Calculated properties

We ran PBE+D3(BJ) on a two-dimensional crystal of moly disulfide and found that its E_form is -0.9 eV/atom. When Fe4Sb2TeSe (space group P-6m2, hexagonal) (SL with (m, n) = (1, 1)) is calculated with MACE-MPA-0 (machine-learned potential), the Voigt–Reuss–Hill shear modulus is 40.44 GPa, the E_VRH is 102.3 GPa, the elastic stiffness coefficient c11 is 113.4 GPa, the elastic stiffness coefficient c12 is 40.80 GPa, the elastic stiffness coefficient c13 is 53.76 GPa and the elastic stiffness coefficient c33 is 137.5 GPa. We ran DFT-r2SCAN on MoWSi2C4 (space group P3m1, trigonal) (SL with (m, n) = (2, 2)) (remark: doubtful: it includes the strain energy of another functional's geometry) and found that its E_form is 0.2 eV/atom. When FeCoNi (space group I4mm, tetragonal) is calculated with DFT-PBEsol, the volume is 11 Å^3/atom. We ran DFT-PBEsol on Pt2GeSi (space group Pmn21, orthorhombic) and found that its E_form is -0.6 eV/atom. When hafnium(IV) chloride (space group P2/c, monoclinic) is calculated with r2SCAN+D3(BJ), the average distance from Hf to its 6 nearest neighbors is 2.468 Å. When a two-dimensional crystal of tungsten(IV) telluride is calculated with DFT-PBEsol, the conduction band minimum below the vacuum level is 3.7 eV. We ran PET-MAD-S 1.6+D3(BJ) (machine-learned potential) on Mo2TeSSe2 (space group R3m, rhombohedral) (SL with (m, n) = (2, 2)) and found that its volume is 21 Å^3/atom. When SnGeSi6 (space group P3m1, trigonal) (SL with (m, n) = (2, 2)) is calculated with DFT (LDA), the volume is 21 Å^3/atom. We ran vdW-DF2 on a two-dimensional crystal of titanium disulphide (two monolayers stacked with a 180° twist, sulfur above titanium) and found that its calculated lowest direct bandgap is 0.469 eV. We ran GLLB-SC on MgZnSi2S6 (space group P1) (1 + 1 superlattice) (remark: doubtful) and found that its hole conductivity effective mass (directional harmonic mean) is 1.755 mₑ. We ran rSCAN on a sheet of CrPI and found that its net magnetic moment μ is 0.7 Bohr magnetons per atom.